Computed values

CoNiSi4 (P4/mmm), -4.5% biaxial strain in the (001) plane
functional: LDA
volume: 11.9 Å³/atom

Au2Sc3CsTe6 (C2/m)
functional: LDA
lattice constant a: 17.29 Å
lattice constant b: 4.146 Å
lattice constant c: 10.33 Å
density: 6.855 g/cm³
mean distance to the nearest neighbour: 2.855 Å
β of the conventional cell: 110.9 °

Ga2CdGeN4 (I-4), -0.75% biaxial strain in the (001) plane
functional: GGA-PBEsol
energy relative to the unstrained cell: 1.014 meV/atom
mean in-plane stress, positive in tension: -1.723 GPa

HgK2As (P63/mmc)
functional: LDA
volume: 28.7 Å³/atom

Li3Si (Pm-3m)
functional: LAK
volume: 15.2 Å³/atom

PtTaS2Se2 (C2/m)
functional: PBE+D3(BJ)
density of states within about 0.2 eV of the Fermi level: 0.586 states/eV per atom

Ni3FeB3 (Cc), +0.8% biaxial strain in the (001) plane
functional: SevenNet-l3i5 (machine-learned potential)
energy relative to the unstrained cell: 1.350 meV/atom
mean in-plane stress, positive in tension: 3.089 GPa

ZnNaHBr2 (Pmmm)
functional: MACE-MPA-0 (machine-learned potential)
volume: 20.3 Å³/atom

C54 titanium disilicide (Fddd)
functional: GGA-PBEsol
density of states within about 0.2 eV of the Fermi level: 0.364 states/eV per atom

Cu3Ni (Pm-3m)
functional: MACE-MPA-0 (machine-learned potential)
shear modulus (Hill average): 54.20 GPa
Young's modulus (Hill average): 143.9 GPa
elastic constant C11: 170.8 GPa
elastic constant C12: 123.2 GPa
elastic constant C44: 93.11 GPa
Poisson's ratio (Hill average): 0.328

Ni2B (dinickel boride) (I4/mcm)
functional: GGA-PBEsol
density of states within about 0.2 eV of the Fermi level: 0.630 states/eV per atom

Ba2NF (P-3m1), +4.5% biaxial strain in the (0001) plane
functional: GGA-PBE
static permittivity: 36.8

LiK5F6 (P-3m1)
functional: r²SCAN
remark: doubtful: it includes the strain energy of another functional's geometry
energy of formation: -2.90 eV/atom

InGa2B3N6 (P3m1)
functional: GGA-PBE
remark: doubtful
computed band gap: 0.55 eV

orthorhombic lead difluoride
functional: LDA
computed band gap: 4.10 eV
measured: PbF2 (CaF2 type, Fm-3m): band gap = 5.0 eV (approximate)

Fe2Mn (P-3m1)
functional: LDA
density of states within about 0.2 eV of the Fermi level: 1.580 states/eV per atom
mean Fermi velocity: 3.060 10⁵ m/s

TiZr2HfO8 (Pmm2)
functional: SevenNet-l3i5 (machine-learned potential)
energy of formation: -3.22 eV/atom

GeBi2Ga2Te7 (P-3m1)
functional: rVV10
remark: without LO-TO splitting
top optical phonon: 155 cm-1

ilmenite cadmium metastannate, +3% biaxial strain in the (10-10) plane
functional: GGA-PBEsol
volume: 13.5 Å³/atom

BN (boron nitride) (P-6m2), at 1.5 GPa
functional: rev-vdW-DF2
lattice constant a: 2.507 Å
lattice constant c: 6.262 Å
density: 2.418 g/cm³
mean distance to the nearest neighbour: 1.448 Å
shortest distance from B to its first shell of neighbours: 1.448 Å
longest distance from B to its first shell of neighbours: 1.448 Å
measured: BN (phase not stated) at ambient pressure: density = 2.25 g/cm³ (ceramic, 0 to 5% porosity); BN (α, hexagonal, P-6m2) at ambient pressure: a = 2.504, c = 6.661 Å

monoclinic barium bismuth oxide (C2/m), +1.12% shear strain between [100] and [010]
functional: r²SCAN
computed band gap: 0.26 eV

MgSnN2 (magnesium tin nitride) (P3m1)
functional: PET-MAD-S 1.6 (machine-learned potential)
shear modulus (Hill average): 63.97 GPa
Young's modulus (Hill average): 164.0 GPa
elastic constant C11: 225.8 GPa
elastic constant C12: 91.24 GPa
elastic constant C13: 70.64 GPa
elastic constant C33: 214.1 GPa

Mo2SSe3 (P3m1), +2.4% uniaxial strain along [0001]
functional: GFN1-xTB (tight binding)
remark: doubtful: it relaxed to a cell whose proportions differ from the given one's by over 8%
volume: 20.0 Å³/atom

Ru11Rh (Amm2)
functional: PET-OMat-S (machine-learned potential)
energy of formation: 0.00 eV/atom